When the aqueous cleavage of the Si-O bond of SiF3-OSiF3 (a cluster model of SiO2) by HF (3 further explicit waters, etchant at 1 mol/L, associative path) is calculated with ωB97M-V/SMD//B3LYP-D4 (remark: this method missed its lab check; no saddle was found, so a constrained structure stands in for it), the relative electronic energy of TS3 (Si–O scission with H transfer, separated reactants = 0) is -57.0 kJ/mol.
When the aqueous cleavage of the Si-N bond of Si(NH2)2-NH in the ring Si(NH2)2NH(SiH2NH)2 (a cluster model of silicon nitride) by F⁻ (associative attack at 1 molar etchant, with 3 more water molecules included explicitly) is calculated with ωB97M-V/SMD//B3LYP-D4 (remark: this method missed its lab check), the electronic energy of the third transition state (Si–N bond breaking) with respect to the separated reactants is -2.0 kJ/mol and the product complex (PC) electronic energy relative to infinitely separated reactants is -71.9 kJ/mol.
We ran ωB97M-V/SMD//B3LYP-D4 on HF-mediated Si–O bond scission in the SiO2 model cluster Si(OSiH3)(OH)2-OH in water (associative attack at 1 molar etchant, with 3 more water molecules included explicitly) (remark: this method missed its lab check) and found that its electronic energy of the third transition state (Si–O bond breaking) with respect to the separated reactants is -34.6 kJ/mol and its product complex (PC) electronic energy relative to infinitely separated reactants is -64.5 kJ/mol.
We ran ωB97M-V/SMD//B3LYP-D4 on HF-mediated Si–O bond scission in the SiO2 model cluster Si(OSiH3)(OH)2-OSiH3 in water (associative attack at 1 molar etchant, with 4 more water molecules included explicitly) (remark: this method missed its lab check) and found that its electronic energy of the third transition state (Si–O bond breaking) with respect to the separated reactants is -33.6 kJ/mol and its product complex (PC) electronic energy relative to infinitely separated reactants is -56.6 kJ/mol.
When the wet-chemical oxidation of the Ge-Si bond in SiGe (GeH2(SiH3)-SiH3 cluster) by F⁻-containing aqueous H2O2 (3 additional explicit water molecules, 1 M preassociated etchant, stepwise oxidation) is calculated with ωB97M-V/SMD//B3LYP-D4 (remark: this method missed its lab check; no saddle was found, so a constrained structure stands in for it), the electronic energy at the third saddle point (forming Si···O bond) with the separated reactants taken as zero is 15.0 kJ/mol.
We ran ωB97M-V/SMD//B3LYP-D4 on aqueous Si-N acid hydrolysis of Si(NH2)2F-NH2 (SiN cluster model) with H3O⁺ (associative attack at 1 molar etchant, with 3 more water molecules included explicitly) (remark: this method missed its lab check) and found that its electronic energy of TS3 (2 H transfers) relative to the separated reactants is -97.5 kJ/mol, its ΔE(INT4, adduct) vs. separated reactants is -173.4 kJ/mol, its electronic energy of INT5 (adduct) relative to the isolated reactants is -146.7 kJ/mol, its electronic energy of the fifth transition state relative to the separated reactants (3 H transfers) is -126.9 kJ/mol, its electronic energy of the sixth intermediate relative to the separated reactants (adduct) is -222.2 kJ/mol and its electronic energy of the sixth transition state relative to the separated reactants (Si-N breaks) is -175.2 kJ/mol.
When Ge-H oxidation of GeF3-H by H2O2(aq) (explicit solvation by 3 extra waters, 1 molar etchant, oxidation in more than one elementary step) is calculated with ωB97M-V/SMD//B3LYP-D4 (remark: this method missed its lab check; probably too high, as this functional overestimates saddles with a long O-O bond), the electronic energy of the third transition state relative to the separated reactants (H-O forms, Ge-H breaks and O-O breaks) is 49.2 kJ/mol.
We ran ωB97M-V/SMD//B3LYP-D4 on the aqueous cleavage of the Ti-N bond of Ti(OH)3-NHTi(OH)3 (a cluster model of the oxidised surface of a nitride of Ti) by NH2OH (by its O) (3 additional explicit waters, etchant concentration 1 mol/L, via initial coordination of the entering group to the metal) (remark: this method missed its lab check; no saddle was found, so a constrained structure stands in for it; includes the metal's uptake of water; the metal may hold too few waters; forms with a further bridge, which can be much lower, were left out) and found that its electronic energy of the third transition state (Ti–N bond breaking) with respect to the separated reactants is -80.8 kJ/mol.
When the Si(OH)F2-NHSiH3 + HF reaction in water (Si–N bond breaking, silicon nitride cluster model) (associative attack at 1 molar etchant, with 3 more water molecules included explicitly) is calculated with ωB97M-V/SMD//B3LYP-D4 (remark: this method missed its lab check; no saddle was found, so a constrained structure stands in for it), the electronic energy of the third transition state (Si–N bond breaking) with respect to the separated reactants is -56.9 kJ/mol.
When the Si(NH2)3-NH2 + H3PO4 reaction in water (Si–N bond breaking, silicon nitride cluster model) (associative attack at 1 molar etchant, with 3 more water molecules included explicitly) is calculated with ωB97M-V/SMD//B3LYP-D4 (remark: this method missed its lab check), the electronic energy at the third saddle point (forming Si···O bond) with the separated reactants taken as zero is -137.6 kJ/mol, the ΔE(INT4, adduct) vs. separated reactants is -170.8 kJ/mol, the relative electronic energy of TS4 (Si–N bond breaking, separated reactants set to zero) is -123.1 kJ/mol and the product complex (PC) electronic energy relative to infinitely separated reactants is -150.7 kJ/mol.
When the aqueous cleavage of the Ga-O bond of [Ga(OH)3-OSi(OH)3]⁻ (a cluster model of a silicate of Ga) by H3PO4 (3 further explicit waters, etchant at 1 mol/L, a path on which the metal first binds the new group) is calculated with ωB97M-V/SMD//B3LYP-D4 (remark: this method missed its lab check; no saddle was found, so a constrained structure stands in for it; includes the metal's uptake of water; the metal may hold too few waters; forms with a further bridge, which can be much lower, were left out), the electronic energy of the third transition state (Ga–O bond breaking) with respect to the separated reactants is -90.2 kJ/mol.
When the NH3-promoted aqueous-phase hydrolysis of the Si-O linkage in the Si(OSiH3)2F-OSiH3 cluster representing SiO2 (associative attack at 1 molar etchant, with 3 more water molecules included explicitly) is calculated with ωB97M-V/SMD//B3LYP-D4 (remark: this method missed its lab check), the relative electronic energy of TS3 (Si–O scission with H transfer, separated reactants = 0) is -16.8 kJ/mol and the product complex (PC) electronic energy relative to infinitely separated reactants is -57.5 kJ/mol.
We ran ωB97M-V/SMD//B3LYP-D4 on the aqueous oxidation of the Si-Si bond of SiHF2-SiH3 (a cluster model of silicon) by HO2⁻ (3 further explicit waters, etchant at 1 mol/L, multistep oxidation) (remark: this method missed its lab check; the vibrations don't confirm a saddle) and found that its electronic energy of the third transition state relative to the separated reactants (Si-O forms and Si-O breaks) is -45.8 kJ/mol.
When Si–N bond cleavage in the silicon oxynitride cluster model Si(NHSiH3)(OSiH3)(OH)-NHSiH3 by HF2⁻ in aqueous solution (associative attack at 1 molar etchant, with 3 more water molecules included explicitly) is calculated with ωB97M-V/SMD//B3LYP-D4 (remark: this method missed its lab check), the electronic energy of the third transition state (Si–N bond breaking) with respect to the separated reactants is -69.1 kJ/mol and the product complex (PC) electronic energy relative to infinitely separated reactants is -110.1 kJ/mol.
We ran ωB97M-V/SMD//B3LYP-D4 on the aqueous cleavage of the Ge-O bond of Ge(OH)3-OSiH3 (a cluster model of SiGe's oxide) by HF2⁻ with NH4⁺ (1 M pre-complexed etchant, +3 explicit H2O, associative route) (remark: this method missed its lab check; the vibrations don't confirm a saddle) and found that its electronic energy of the third transition state (Ge–O bond breaking) with respect to the separated reactants is -45.6 kJ/mol.
When the aqueous cleavage of the Si-N bond of Si(SiH3)2(NH2)-NHSiH3 (a cluster model of silicon-rich nitride) by acid hydrolysis with H3O⁺ (associative attack at 1 molar etchant, with 3 more water molecules included explicitly) is calculated with ωB97M-V/SMD//B3LYP-D4 (remark: this method missed its lab check; no saddle was found, so a constrained structure stands in for it), the electronic energy of the third transition state (Si–N bond breaking) with respect to the separated reactants is -81.5 kJ/mol.
When the aqueous cleavage of the Si-O bond of Si(OSiH3)(OH)2-OSiH3 (a cluster model of SiO2) by water (helped by HF) (3 further explicit waters, etchant at 1 mol/L, associative path) is calculated with ωB97M-V/SMD//B3LYP-D4 (remark: this method missed its lab check), the electronic energy of the third transition state (Si–O bond breaking) with respect to the separated reactants is 13.0 kJ/mol and the product complex (PC) electronic energy relative to infinitely separated reactants is -29.8 kJ/mol.
When ethylenediamine-promoted aqueous Si-Si hydrolysis in Si(OH)3-SiH3 (Si cluster model) (associative attack at 1 molar etchant, with 3 more water molecules included explicitly) is calculated with ωB97M-V/SMD//B3LYP-D4 (remark: this method missed its lab check; a structure keeps a stray imaginary mode), the TS3 electronic energy (H transfer, vs. free reactants) is -56.1 kJ/mol.
When the aqueous cleavage of the Ge-O bond of GeH3-OH by HF (3 further explicit waters, etchant at 1 mol/L, associative path) is calculated with ωB97M-V/SMD//B3LYP-D4 (remark: this method missed its lab check; no saddle was found, so a constrained structure stands in for it), the electronic energy of the third transition state (Ge–O bond breaking) with respect to the separated reactants is -27.4 kJ/mol.